Calculations on aluminum vanadate(110) (space group Cmcm, No. 63) (13.6 Å film) with PBEsol yield an EA of 6.42 eV.
With MACE-MPA-0 (machine-learned potential), we obtain for SnSi5Ge8 (space group Cm) a bulk elastic modulus of 72 GPa.
Calculations on a neutral v(K) center in KInO2 (space group R-3m, No. 166) (28-atom cell, from the pure elements) with PBEsol yield a defect formation energy of 3.41 eV.
With LDA, we obtain for a free-standing 2D crystal of TeSe2 (space group C2, No. 5) (3 layers) a harmonic mean of the directional hole effective masses of 0.462 mₑ.
With r2SCAN+SOC, we obtain for a Ta(Nb) center (site 2 of 2) in Ti2Si3Nb2C7 (space group Cm, No. 8) (1 in 6) (remark: doubtful: it includes the strain energy of another functional's geometry) an energy of substitution of -0.20 eV.
Calculations on a neutral v(P) center (next to 7 Mg) in CaMg5P4 (space group P-3m1, No. 164) (40-atom cell) with LDA (remark: doubtful: the moment doesn't fit the electron count, so bands are partly filled on this k-mesh) yield a calculated maximum bandgap in the neighbourhood of the Fermi energy of 0.745 eV and a calculated highest occupied to lowest unoccupied eigenvalue gap of 0.000 eV.
Calculations on YCoSb2 (space group P4/nmm) with optB88-vdW (remark: doubtful: it includes the strain energy of another functional's geometry) yield a formation energy of -0.55 eV/atom.
With WC, we obtain for the (010) surface of Au2GaTe3 (space group Cc) (19.7 Å film) (remark: doubtful: it includes the strain energy of another functional's geometry) an E_surf of 0.39 J/m2.